{"compound": "amorphous InGaZnO4 of low density (5.53 g/cm³)", "system": "Ga atom (bonded to 4 O; 3.17 Å from the defect) at interstitial H (charge -1; as H on metal; nearest metals In at 1.9 Å, In at 2.3 Å, Ga at 3.2 Å, In at 3.2 Å and In at 3.3 Å)", "method": "LAK on r2SCAN geometries", "remark": "such values missed their lab check; a learned potential made the glass; usually not the lowest form at this charge; the sign means little, as η is near 1", "quadrupole coupling C_Q of ⁷¹Ga [MHz]": -20.5}